Calculated properties

transition-state theory on rev-vdW-DF2//r2SCAN+rVV10 run on amorphous InGaZnO4 with 6.9 OH/nm², reaction O-H* + O-Sn(NMe2)3* → (O)2Sn(NMe2)2* + HNMe2 (later ligand exchange; following O-H* + Sn(NMe2)4 → O-Sn(NMe2)3* + HNMe2; the grafted Sn is bonded to two O of the surface), 1.16 nm² supercell (remark: r2SCAN+rVV10 missed its lab check on barriers; one patch of a glass that a learned potential made; the products lie above the transition state) finished: log10 of the rate constant of crossing the barrier in s⁻¹ (100 °C) = 4.6, log10 of the rate constant of crossing the barrier in s⁻¹ (200 °C) = 6.2, log10 of the rate constant of crossing the barrier in s⁻¹ (300 °C) = 7.2, log10 of the rate constant of crossing the barrier in s⁻¹ (400 °C) = 7.9
PBEsol on HSE06 geometries run on alpha-alumina, substitutional Ga on the Al site, defect charge -1, electron spin 1/2, point symmetry ~C3 (remark: this charge is never the stable one) finished: net spin on all the Al atoms = 0.07 electrons, net spin on all the Ga atoms = 0.38 electrons, net spin on all the O atoms = 0.56 electrons
ωB97M-V/C-PCM//B3LYP-D4 run on the aqueous cleavage of the Si-N bond of Si(OPO(OH)2)(OH)2-NHSiH3 (a cluster model of nitride in phosphoric acid) by HF2⁻, 3 further explicit waters, etchant at 1 mol/L, associative path (remark: this method missed its lab check; ωB97M-V's Si-N barriers are far below those from measured etch rates) finished: Gibbs energy barrier at 25 °C (largest rise from the reactants or any minimum reached first) = 44.2 kJ/mol, log10 of the Eyring rate per bond in s⁻¹ (25 °C, 1 mol/L of etchant) = 5.1
LAK on r2SCAN geometries run on amorphous In-Ga-Zn-O (In:Ga:Zn = 2:3:1), In atom (neighbours O at 2.10, 2.17, 2.23 and 2.36 Å; H at 1.80 Å; nearest metal Ga at 3.17 Å; 1.8 Å from the defect) at an O vacancy holding one H (charge 0; as H on metal; the missing O was bonded to 1 In, 1 Ga and 1 Zn; nearest metals In at 1.9 Å, Zn at 2.1 Å, Ga at 2.3 Å, In at 3.3 Å and In at 3.4 Å) (remark: a learned potential made the glass; it may ionize in a larger cell; this form is never the stable one in HSE06) finished: net s spin on the atom (in its PAW sphere) = -0.015 electrons, net p spin on the atom (in its PAW sphere) = -0.002 electrons, net d spin on the atom (in its PAW sphere) = 0.011 electrons
DFT-r2SCAN run on amorphous In-Zn-O with In:Zn = 1:1, In atom (bonded to 5 O; to 4 O without the defect; 2.70 Å from the defect) at interstitial H (charge -1; as a hydroxyl; nearest metals Zn at 2.4 Å, Zn at 2.4 Å, Zn at 2.5 Å, In at 2.7 Å and In at 3.0 Å) (remark: not checked against measurements; a learned potential made the glass; it may ionize in a larger cell; metals trap two of the electrons, and in HSE06 such forms are almost never as stable as charge +1; without the cell's charged background, about 0.2 eV higher per unit of positive charge; with the core hole its sign may differ) finished: initial-state In 1s binding-energy shift (relative to its element's mean in the defect-free film) = -0.40 eV, initial-state In 1s binding-energy shift (relative to the same atom without the defect) = -0.46 eV
r2SCAN+rVV10 run on perovskite (SrTiO3)_4 containing 1 substitutional Ba at Sr positions, (111) film clamped to the lattice of SrRuO3, space group Pm (remark: not checked against measurements; for one orientation of the dopants) finished: share of O in the valence band edge = 0.99, share of Ti in the conduction band edge = 0.93
RPBE ΔSCF on r2SCAN+rVV10 geometries run on bare Pnma-NiSi(010) (shortest cell edge along b), F atom (bonded to Mo; 4.3 Å above the adsorbate-free surface's top heavy atom; one of 2 alike) of intact adsorbed MoF6, areal coverage of 0.89 per square nanometer (remark: not checked against measurements; the thin slab distorts; the surface is metastable, as it has a lower form; partly dissociated, with a bond stretched by over 18%; at best metastable, as a reacted form is lower; a charge-transfer final state, so the main line may lie higher) finished: core-level F 1s binding-energy shift (relative to F bonded to Mo in gaseous MoF6, after adding the adsorbate-free surface's work function) = -4.35 eV
r2SCAN+rVV10 run on H-terminated Ru(0001) with one H atom in every fcc hollow, reaction Ru(EtCp)2 → Ru(EtCp)* + EtCp* (Ru(EtCp)2 = bis(ethylcyclopentadienyl)ruthenium), surface cell area 1.01 nm² (remark: not checked against measurements) finished: reaction energy (from the separated reactants to the adsorbed products) = -0.07 eV
r2SCAN ΔSCF on r2SCAN+rVV10 geometries run on clean (10-10) surface of AlN, Cl atom (bonded to Al, and to Al of the surface) of intact adsorbed AlMe2Cl, areal coverage of 1.08 per square nanometer (remark: its lab check passed, but had no case like this; at best metastable, as a reacted form is lower) finished: core-level Cl 2p3/2 binding energy (from the vacuum level of the adsorbate-free surface, calibrated to one measured line) = 204.83 eV
RPBE//rev-vdW-DF2 run on the reaction WCl* + H* → W* + HCl* on Si-terminated tetragonal WSi2(112) (remark: only an estimate, as no saddle converged; the top lies below the separated reactants or products) finished: activation barrier from the separately adsorbed reactants = 2.80 eV
r2SCAN+rVV10 with HSE06 band edges run on rhombohedral Bi2Te3 (space group R-3m), F on Te's site, on the 3a site with 6 Bi neighbours at a mean 3.27 Å (remark: this method missed its lab check) finished: highest stable charge = 1 e, lowest stable charge = -1 e
r2SCAN ΔSCF on r2SCAN+rVV10 geometries run on pristine molybdenum (110) substrate, surface Mo atom (bonded to 10 Mo, and to Hf of the adsorbate; 0.1 Å below the adsorbate-free surface's top heavy atom) beside intact adsorbed HfF4, areal coverage of 0.89 per square nanometer (remark: its lab check passed, but had no case like this) finished: core-level Mo 3d5/2 binding energy (from the Fermi level, calibrated to one measured line) = 227.39 eV, core-level Mo 3d5/2 binding-energy shift (relative to the substrate's own line) = -0.51 eV, initial-state part of the Mo 3d5/2 shift (relative to the substrate's own line) = -0.49 eV, final-state (screening) part of the Mo 3d5/2 shift (relative to the substrate's own line) = -0.02 eV
DD-PBE0 on HSE06 geometries run on bixbyite In2O3 (space group Ia-3), interstitial F, charge 0, spin 1/2, about C1 symmetry, nucleus: F with 2 In at 2.12 to 2.17 Å and 1 O at 2.26 Å, part of the defect, 2.26 Å from the atom with the most spin finished: isotropic ¹⁹F hyperfine coupling a = 148 MHz, axial ¹⁹F hyperfine coupling b (A∥ = a + 2b) = 155 MHz, net spin on the atom (in its Voronoi cell) = 0.074 electrons
rev-vdW-DF2 run on the reaction MoO(NH)(OH)* → MoO(NH)* + OH* on Mo/N-terminated β-Mo2N(001) (remark: the program warned about an electronic state) finished: Mo-O distance in the transition state (breaking bond) = 3.25 Å, magnitude of the transition state's imaginary frequency (rigid slab) = 106 cm-1, net Bader charge on the adsorbate in the transition state = -1.40 e, zero-point correction to the forward barrier = -0.03 eV
PBE0-D3(BJ)//ωB97X-D3(BJ) run on TaCl5(PH3) → TaCl5 + PH3 (gas phase) (remark: not checked against measurements) finished: bond dissociation energy at 0 K = 0.69 eV
r2SCAN+rVV10 run on amorphous Si3N4, one H2 molecule (remark: not checked against measurements; a learned potential made the glass; for the intact gas, which may also react with the glass; in some cells the gas reacts beyond the saddle) finished: barrier to permeation (highest point of the easiest path through the glass, relative to the free gas, median over 5 cells) = 2.74 eV, barrier to permeation with zero-point energy (highest point of the easiest path through the glass, relative to the free gas, median over 5 cells) = 3.00 eV, barrier to diffusion (highest point of the easiest path through the glass, relative to the lowest site, median over 5 cells) = 2.73 eV, barrier to diffusion with zero-point energy (highest point of the easiest path through the glass, relative to the lowest site, median over 5 cells) = 2.86 eV
ωB97M-V//PBE0-D3(BJ) run on the gas-phase reaction [Ga(SH)3]2 → 2 Ga(SH)3 (remark: not checked against measurements) finished: dissociation enthalpy at 298 K = 88.3 kJ/mol, Gibbs energy of reaction at 298 K and 1 bar = 38 kJ/mol, Gibbs energy of reaction at 500 K and 1 bar = 0.0 kJ/mol, Gibbs energy of reaction at 700 K and 1 bar = -37 kJ/mol
PBE0-D3(BJ) run on gas-phase reaction Pt(CH2CHCH2)2 → PtH(CH2CHCH2) + CH2CCH2 (remark: the same calculation in ωB97M-V missed its lab check on main-group barriers; the saddle lies below the separated products; a bond opens before this saddle, over an unknown barrier) finished: activation enthalpy at 298 K (one step) = 129.6 kJ/mol, activation entropy at 298 K and 1 bar (one step) = 18 J/(mol K)
ωB97X-D3(BJ) run on transition state of the gas-phase ligand exchange Ti(N(CH3)2)4 + Al(CH3)3 → Ti(N(CH3)2)3(CH3) + Al(N(CH3)2)(CH3)2, singlet PES finished: Ti-N distance (breaking bond) = 3.59 Å, Ti-N Mayer bond order (breaking bond) = 0.00, Al-C distance (breaking bond) = 2.47 Å, Al-C Mayer bond order (breaking bond) = 0.22, Ti-C distance (forming bond) = 2.18 Å, Ti-C Mayer bond order (forming bond) = 0.91
ωB97X-D3(BJ) run on initial complex of RhCl3 with Al(C2H5)3 on the gas-phase ligand-exchange pathway to Rh(C2H5)Cl2 + Al(C2H5)2Cl, multiplicity: singlet finished: Al-Cl distance (bond that the reaction forms) = 3.53 Å, Al-Cl Mayer bond order (bond that the reaction forms) = 0.00
ωB97M(2)//PBE0-D3(BJ) run on gas-phase reaction HfCl3(NEtMe) → HfCl3(NHMe) + C2H4 (remark: not checked against measurements) finished: reaction enthalpy at 298 K = 91.4 kJ/mol
r2SCAN+rVV10 run on zinc blende Al0.67Sc0.33N with Zn on 4.17% of the cation sites and Ti on 4.17% of the cation sites, stress-free, one quasi-random Al28Sc16Ti2Zn2N48 cell finished: mean Bader charge of Al = 2.48 e, mean Bader charge of Sc = 1.86 e, mean Bader charge of Zn = 1.05 e, mean Bader charge of Ti = 2.02 e, mean Bader charge of N = -2.20 e
r2SCAN+rVV10 with PBEsol's Born charges and ε∞ run on perovskite CaTiO3 with 2 La for Ca and 2 Al for Ti in 8 formula units, one quasi-random cell, stress-free, space group P1, pseudocubic axes a ≤ b ≤ c, single domain at 0 K and fixed strain (remark: this method missed its lab check; the perovskite cell's tilts and polarity may come from its cation order; the cell is polar, so this may be a frozen ferroelectric's response; r2SCAN+rVV10 overestimates undoped CaTiO3's permittivity) finished: lowest principal static permittivity = 76.3, middle principal static permittivity = 82.6, highest principal static permittivity = 103
transition-state theory on optB88-vdW//r2SCAN+rVV10 run on methylated amorphous SiO2 (a model of SiOCH), with 2.8 Si-CH3 and 1.4 OH per nm², reaction [C2H3O2]* + Ru(cymene)(chd) → [C2H3O2]Ru(cymene)* + chd (Ru(cymene)(chd) = (1,3-cyclohexadiene)(p-cymene)ruthenium) at a full inhibitor layer of acetic acid (bound by AcOH + OH* → C2H3O2* + H2O; 0.7 per nm²), 1.45 nm² cell, gas at 10 Pa (remark: not checked against measurements; from a constrained structure, not a true saddle; one patch of a glass that a learned potential made; the constraint may raise the top; the slab may have a lower form; the true top may be higher; with estimated vibrations) finished: log10 of the net rate per site in s⁻¹, ignoring competing reactions (150 °C) = -28.2, log10 of the net rate per site in s⁻¹, ignoring competing reactions (250 °C) = -23.4, log10 of the net rate per site in s⁻¹, ignoring competing reactions (350 °C) = -20.2
rev-vdW-DF2 run on AlH2(N(CH3)2)(a) → AlH2(a) + N(CH3)2(a) on mixed Al/Ir-terminated IrAl (110) (remark: this method puts whole depositions too far uphill; a bond is so stretched that an adsorbate may be little more than its pieces) finished: reaction energy (each species adsorbed separately) = 0.72 eV
r2SCAN ΔSCF on HSE06 geometries run on SiO2/4H-SiC structure with polar interfaces, C atom (bonded to 1 C at 1.48 Å and 4 Si at 1.70 to 2.06 Å; 2.4 Å from the defect's centre; 4.0 Å into the 4H-SiC from the interface at the C face (000-1) of 4H-SiC) at interstitial C (charge -2; 5.9 Å into the 4H-SiC from the interface at the C face (000-1) of 4H-SiC) in a stack (remark: atoms' shifts narrowly missed their lab check; one small model of the interface; includes a wider rearrangement of the stack; atoms move off their sites) finished: core-level C 1s binding-energy shift (relative to the same atom without the defect) = -2.39 eV
PBEsol on r2SCAN geometries run on cubic hafnium nitride (HfN) (space group No. 225), vacancy-mediated migration of W, Hf sublattice, paired with V_Hf, rich limits at the elemental references or the onset of spontaneous vacancy formation, other compounds not considered (remark: the same calculation in r2SCAN missed its lab check; diffusion in real samples may be far faster) finished: activation energy of diffusion with equilibrium vacancies (Hf-rich) = 6.19 eV, activation energy of diffusion with equilibrium vacancies (N-rich) = 4.30 eV
DD-RSH-CAM run on 2H-tungsten diselenide (space group No. 194), substitutional Ni on the W site finished: distance from the Ni atom to its nearest neighbour, Se (charge -2) = 2.43 Å, displacement of the Ni atom from the lattice site (charge -2) = 0.40 Å
DD-PBE0 run on nitrogen substituting for oxygen in amorphous indium gallium zinc oxide (In:Ga:Zn = 1:1:4), EF at the CBM, chemical potentials referenced to ½N2 and ½O2 (remark: a learned potential made the glass; not checked against measurements, and a related check on crystals missed; a single hole may be bound too weakly) finished: standard deviation over sites of the formation energy (charge 0) = 0.18 eV
DFT-PBEsol run on isolated Cu adatom on Ta(110) with 0.25 ML of Cu substituted into the surface layer (remark: the same calculation in r2SCAN+rVV10 missed its lab check on metal adatoms; the added element's arrangement is assumed) finished: adsorption energy from the free atom (negative if bound) = -3.861 eV
r2SCAN + spin-orbit coupling + Boltzmann transport with a constant relaxation time run on Ta2N (space group P-3m1), r2SCAN structure (remark: the same calculation in r2SCAN missed its lab check on Hall coefficients for a constant mean free path) finished: ordinary weak-field Hall coefficient at 295 K (negative if electron-like) (field along a) = -1.31 ×10⁻¹⁰ m³/C, ordinary weak-field Hall coefficient at 295 K (negative if electron-like) (field along c) = -1.17 ×10⁻¹⁰ m³/C, ordinary weak-field Hall coefficient at 295 K (negative if electron-like) (averaged over directions) = -1.26 ×10⁻¹⁰ m³/C
PBE0-D3(BJ)//ωB97X-D3(BJ) run on gas-phase dissociative ionization e⁻ + Rh(iPr-amd)(CO)2 → Rh(iPr-amd)(CO) + CO⁺ + 2 e⁻, iPr-amd: N,N'-diisopropylacetamidinato (remark: not checked against measurements) finished: thermochemical threshold energy at 0 K = 16.31 eV